According to DFT-r2SCAN, Bi2Sb2S3Se3 (No. 8) has a CBM effective mass of 0.21 m₀.
According to PET-OMAD-S (machine-learned potential), the (100) surface of ZrTiSi2 (Pmn21) (3.7 Å film) has a γ_surf of 2.09 J m-2.
According to DFT-PBEsol, MnSeO3 (100) (No. 62) (12.0 Å film) (remark: not the ground state) has a magnetic moment of 1.00 μB per atom.
At the DFT-HSE06 level, W4Se5Te3 (No. 6) (remark: doubtful: the step to a band edge, which was taken from another method's bands, may not hold here) shows a theoretical maximum gap around the Fermi energy of 1.316 eV and a theoretical highest occupied to lowest unoccupied eigenvalue gap of 1.316 eV.